{"formula": "Cu2In2Sb", "sg": "C2/m", "case": "(100) surface, 12.9 Å film", "xc": "DFT (LDA)", "remark": "doubtful: it includes the strain energy of another functional's geometry", "surface energy σ [J/m^2]": 0.64}